V₂CrS₄ (space group C2/m)
functional: r²SCAN
E_f: -1.21 eV/atom

Bi₂ReZr₆ (space group P6̄2m)
functional: GGA-PBEsol
E_f: -0.34 eV/atom

ScLaTeO₆ (space group P3̄1c)
functional: r²SCAN
E_f: -2.71 eV/atom

Ho₂C₂Te (space group C2/m)
functional: r²SCAN
E_f: -0.93 eV/atom

PtK₂Te₂ (space group Cmc2₁)
functional: r2SCAN+rVV10
E_f: -0.92 eV/atom

Sr₅As₃Cl (space group P6₃/mcm)
functional: r2SCAN+rVV10
E_f: -1.67 eV/atom

V₆BaCs₄O₁₈ (space group R3c)
functional: r2SCAN+U
E_f: -2.53 eV/atom

TiZr₂O₆ (space group P4₂/mnm)
functional: HSE
E_f: -3.40 eV/atom

HfSr₄O₆ (space group R3̄c)
functional: r²SCAN
E_f: -3.22 eV/atom

Ga₂HgSe₃ (space group Pmma)
functional: r²SCAN
E_f: -0.43 eV/atom

cubic perovskite NbSrO₃ (space group Pm3̄m)
functional: r²SCAN
E_f: -3.10 eV/atom

InCu₂Sr₂ (space group Immm)
functional: r²SCAN
E_f: -0.22 eV/atom

NaAs (space group P2₁2₁2₁)
functional: r2SCAN+rVV10
E_f: -0.50 eV/atom
experiment: formation enthalpy -96.2 kJ/mol (single crystal, 298.15 K)

Ta₇S₁₂ (space group C2/m)
functional: r2SCAN+rVV10
E_f: -1.24 eV/atom

K2NaTlO3 (space group P21/c)
functional: r²SCAN
E_f: -1.27 eV/atom

HgLa₃O (space group Imma)
functional: r2SCAN+rVV10
E_f: -1.52 eV/atom

HgAg₂SiSe₂S₂ (space group P1)
functional: r2SCAN+rVV10
E_f: -0.36 eV/atom

2H-barium nickel trioxide
functional: r2SCAN+U
E_f: -1.88 eV/atom

OsSrO₃ (space group Pnma)
functional: r²SCAN
E_f: -1.94 eV/atom

inverse spinel magnesium gallium oxide (space group Imma)
functional: r²SCAN
E_f: -2.38 eV/atom

Cu(NH3)2(C2N3)2 (space group P21/c)
functional: r2SCAN+rVV10
E_f: 0.04 eV/atom

BiPd (space group P6₃/mmc)
functional: r²SCAN
E_f: -0.30 eV/atom

Zn₂CaSe₃ (space group Cc)
functional: r²SCAN
E_f: -1.19 eV/atom

MgP₂ (space group P6₃/mmc), nonmagnetic calculation
functional: optB86b-vdW
E_f: -0.07 eV/atom

ordered Mg₀.₅Zn₀.₅Co₂ (space group F4̄3m)
functional: r²SCAN
E_f: 0.07 eV/atom

Heusler SnHfPd₂ (space group Fm3̄m)
functional: r²SCAN
E_f: -0.71 eV/atom

MnY₆Si₂S₁₄ (space group P3)
functional: r²SCAN
E_f: -1.88 eV/atom

SnCdRb₂O₄ (space group I4̄)
functional: r²SCAN
E_f: -1.57 eV/atom

Ga4Sb3As (space group P-43m)
functional: r2SCAN+rVV10
E_f: -0.24 eV/atom

ZrO2 (space group Pca21)
functional: PBE0
E_f: -3.60 eV/atom
experiment: ZrO2 (baddeleyite, P21/c): formation enthalpy -258.2 kcal/mol

K₂Te₂ (dipotassium ditelluride) (space group P6₃/mmc)
functional: r²SCAN
E_f: -1.02 eV/atom

InTa₂Ti₂ (space group I4/mmm)
functional: GGA-PBEsol
E_f: -0.14 eV/atom